Calculated properties

- tetragonal Sn$_{2}$CdSe$_{3}$ (I4/mmm): MACE-MPA-0 (machine-learned potential) (remark: without LO-TO splitting) highest optical phonon frequency at Γ 140 1/cm
- cubic NiTi$_{7}$ (Im-3m): MEAM (force field) (remark: without LO-TO splitting) highest optical phonon frequency at Γ 243 1/cm
- trigonal RhIrBaO$_{6}$ (P-31m): SevenNet-l3i5 (machine-learned potential) (remark: without LO-TO splitting) highest optical phonon frequency at Γ 588 1/cm
- W2Re2S7Te (Pm): rVV10 (remark: without LO-TO splitting) highest optical phonon frequency at Γ 372 1/cm